Q: What does r2SCAN give for PrTiGe in P4/nmm (remark: 4f moments left out)?
A: The magnetic moment is 0.00 μB per atom.

Task: estimate the r2SCAN+rVV10 result for Nb2MoO6 in P-31m.
Answer: magnetic moment 0.00 μB per atom

Q: What does r2SCAN+rVV10 give for the TlAuBr3(010) surface in Cmc2_1?
A: The surface energy is 0.14 J/m².

Q: What does r2SCAN give for Sr3Si2As4 in C2/c?
A: The density is 4.21 g/cm³, the energy above competing phases is -55 meV/atom and the cohesive energy is 3.92 eV/atom.

Task: estimate the HSE06 result for Be2SnGeP4 in I-4.
Answer: calculated band gap 1.62 eV

Q: What does r2SCAN+rVV10 give for γ-In2Se3 in P61?
A: The density-of-states mass of the electrons is 0.15 mₑ, the density-of-states mass of the holes is 2.29 mₑ, the electrons' least distance to the next band, among the states near their edge is 0.52 eV, the electron mass in the lightest direction is 0.15 mₑ, the electron mass in the heaviest direction is 0.18 mₑ and the distance from the electrons' edge to the other spin's is 0.00 eV.
In the lab, In2Se3 (phase not stated) shows an electron mass of 0.24 m_e.

Task: estimate the r2SCAN result for stishovite (silica) in P4_2/mnm.
Answer: density 4.27 g/cm³ and cohesive energy 6.33 eV/atom
Experiment gives it a density of 4.287 g/cm³ (stishovite) and a cohesive energy of 1809.7 kJ/mol (stishovite, 298 K, enthalpy of atomisation from thermochemical data).

Task: estimate the r2SCAN result for Ba2Mg6Si3 in C2/m.
Answer: shear modulus 20 GPa and Young's modulus 50 GPa

Q: What does r2SCAN+rVV10 give for CsLu3Cu2Te6 in P-3m1?
A: The density is 7.04 g/cm³, the energy above competing phases is 71 meV/atom and the cohesive energy is 4.26 eV/atom.

Task: estimate the RPBE result for Sr2Zn5Si3 in P4mm (remark: +0.21 eV on another face).
Answer: adsorption energy of N by RPBE -0.31 eV

Q: What does r2SCAN give for ZrTi2O6 in C2/m?
A: The bulk modulus is 168 GPa.

Q: What does r2SCAN, against HSE06's band edges give for the fluorine interstitial in calcium metagermanate perovskite in Pnma?
A: The defect's donor level, below the conduction-band bottom is 1.25 eV, the defect's acceptor level, above the valence-band top is 2.63 eV and the defect's deepest level, from the nearer band edge is 1.25 eV.

Q: What does r2SCAN give for Ti4CN in R-3m?
A: The density is 4.69 g/cm³, the energy above competing phases is 69 meV/atom, the cohesive energy is 6.23 eV/atom and the states at Fermi level is 0.88 per eV per atom.

Q: What does r2SCAN+rVV10 give for Bi5Zr2O12 in C2/m?
A: The formation energy is -2.00 eV per atom.

Q: What does r2SCAN give for MnGaSn in P4/nmm?
A: The largest atomic moment is 3.63 μB, the magnetisation is 0.00 T, the size of the spin polarisation at Fermi level is 0.00 % and the lead of parallel spins over the best other order is -8 meV per magnetic atom.

Q: What does r2SCAN+rVV10 give for the FeNb4V3Se20(10-2) surface in Pm?
A: The surface energy is 0.30 J/m².

Q: What does RPBE give for Na2NiO3 in C2/m (remark: relaxed again to a volume 10% larger than its try's)?
A: The adsorption energy of O by RPBE is 2.24 eV, the adsorption energy of Cl by RPBE is -0.12 eV and the adsorption energy of O less that of Cl by RPBE is 2.36 eV.

Task: estimate the r2SCAN+rVV10 result for gold(III) bromide (AuBr3) in P2_1/c.
Answer: magnetic moment 0.00 μB per atom

Q: What does r2SCAN give for strontium selenogallate (SrGa2Se4) in Cccm?
A: The bulk modulus is 33 GPa.

Q: What does r2SCAN give for Fe3AlSi2 in P4/mmm?
A: The surface energy of the lowest termination of the easiest face is 2.16 J/m² and the work function of the lowest termination of the easiest face is 4.28 eV.

Task: estimate the r2SCAN result for ZnAlSbTe in Pmm2.
Answer: magnetic moment 0.00 μB per atom

Q: What does r2SCANh give for PbCu2Te3 in Imm2?
A: The formation energy is -0.17 eV per atom.

Q: What does r2SCAN give for Tb3CoO6 in Cmc21 (remark: 4f moments left out)?
A: The largest atomic moment is 2.70 μB, the magnetisation is 0.35 T and the lead of parallel spins over the best other order is 1 meV per magnetic atom.

Q: What does r2SCAN, for its lowest face give for Heusler Co2NbAl in Fm-3m?
A: The surface energy is 2.64 J/m² and the work function is 4.45 eV.